Calculated properties

- YLu2Sc3Pd6 (space group Immm, #71), uniaxial [001] strain of -0.5%: r2SCAN meta-GGA cell volume per atom 19 Å³ per atom
- Sc3Pd4Zn2 (space group C2/m): PET-OMat-S (machine-learned potential) E_f -0.8 eV atom⁻¹
- Al4N2AsSb (space group Pmm2, #25): HSE06 hybrid DFT calculated electronic band gap 0.0 eV
- WPdTe3Se (space group P3m1, #156): PET-OMAD-S (machine-learned potential) c44 18.03 GPa, ν_H 0.365, v_L (polycrystal) 2.943 km/s, polycrystalline transverse sound velocity 1.357 km/s, elastic Debye temperature θ_D 159.2 K